Computed values

a-Si₃N₄ with NH₂ and NH surface densities of 4.3 and 4.3 nm⁻², band of the C-H stretch of CH3 bonded to N (the 2nd highest in wavenumber of 3 such; one mode per cell) at the reacting site after the step N-H* + Hf(NMe2)4 → N-Hf(NMe2)3* + HNMe2, 1.2 nm² cell | GGA-PBEsol (remark: not checked against measurements; one small patch, and a learned potential made the glass; the product may have lower forms) | integrated IR absorption intensity per cell, polarised along the surface normal: 1.0 km/mol
a-HfO₂ with 6.7 surface OH sites per nm², band of the O-H stretch of OH bonded to two Hf (2 modes per cell) at the reacting site after the step O-H* + O-HfCl3* → (O)2HfCl2* + HCl (earlier: HfCl4 binds at O-H and loses Cl as HCl), 1.2 nm² cell | r²SCAN+rVV10 (remark: not checked against measurements; one small patch, and a learned potential made the glass; the product may have lower forms) | integrated IR absorption intensity per cell, polarised along the surface normal: 37 km/mol
hydroxylated α-cristobalite SiO₂(101) (single silanols, 4.9 OH/nm²), band of the O-H stretch of OH bonded to Hf and Si (one mode per cell) at the reacting site before the step O-HfCl(OH)2* + H2O → O-Hf(OH)3* + HCl (earlier: HfCl4 binds at O-H and loses Cl as HCl, then H2O replaces the grafted group's Cl with OH, releasing HCl (twice)), 1.6 nm² cell | GGA-PBEsol (remark: not checked against measurements; rough, from few k-points) | absolute IR intensity A per cell (E ∥ surface, both directions summed): 180 km/mol
hydroxylated α-Al₂O₃(0001) slab bearing 15.3 bridging OH per square nanometer of surface, band of the bend of OH bonded to two Al (mixed with the bend of OH bonded to two Al and Ti; the 3rd highest in wavenumber of 3 such; 2 modes per cell) at the reacting site after the step O-SiMe3* + TiCl4 → O-TiCl3* + SiMe3Cl (earlier: SiMe3(NMe2) binds at O-H and loses NMe2 as HNMe2), 1.4 nm² cell | GGA-PBEsol (remark: not checked against measurements; the product may have lower forms; less sure, as it couples to atoms that were held) | integrated IR absorption intensity per cell, polarised along the surface normal: 26 km/mol
bare Ru(0001), band of the antisymmetric deformation of CH3 bonded to Ru and Si (mixed with the antisymmetric deformation of CH3 bonded to Si; the higher in wavenumber of 2 such; 2 modes per cell) at the reacting site before the step Cl* + SiMe3* → SiMe3Cl (earlier: SiMe3Cl dissociates at its bond to Cl), 1.0 nm² cell | r²SCAN+rVV10 (remark: not checked against measurements) | integrated IR absorption intensity per cell, polarised along the surface normal: 0.1 km/mol
bare p(2x2) Si(100) slab with buckled Si–Si dimers, band of the antisymmetric Si-C stretch of CH3 bonded to Si (mixed with the rock of CH3 bonded to Si; the higher in wavenumber of 2 such; one mode per cell) at the reacting site after the step SiMe3Cl → SiMe3* + Cl*, 1.2 nm² cell | GGA-PBEsol (remark: not checked against measurements; the product may have lower forms) | integrated IR absorption intensity per cell, polarised along the surface normal: 0.0 km/mol
(0001) surface of AlN with three quarters of the outermost aluminum atoms bonded to NH₂ and the remainder to NH₃, band of the wag of NH2 bonded to Al (mixed with the rock of NH2 bonded to Al; the 2nd highest in wavenumber of 4 such; 2 modes per cell), 1.0 nm² cell | rev-vdW-DF2 (remark: not checked against measurements; the slab has an unscreened polarization field) | integrated IR absorption intensity per cell, polarised along the surface normal: 0.0 km/mol
pristine InP(110), band of the antisymmetric C-H stretch of CH3 bonded to N (the lower in wavenumber of 2 such; one mode per cell) at the reacting site after the step SiMe3(NMe2) → SiMe3* + NMe2*, 1.5 nm² cell | r²SCAN+rVV10 (remark: not checked against measurements; the product may have lower forms) | integrated IR absorption intensity per cell, polarised along the surface normal: 60 km/mol
bare a-InGaZnO₄ (amorphous InGaZnO₄) surface, band of the symmetric Zn-C stretch of CH3 bonded to two Zn (one mode per cell) at the reacting site after the step AlMe2* → AlMe* + Me* (earlier: AlMe3 monomer dissociates at its bond to Me), 1.2 nm² cell | r²SCAN+rVV10 (remark: not checked against measurements; one small patch, and a learned potential made the glass; the product may have lower forms) | integrated IR absorption intensity per cell, polarised along the surface normal: 5.5 km/mol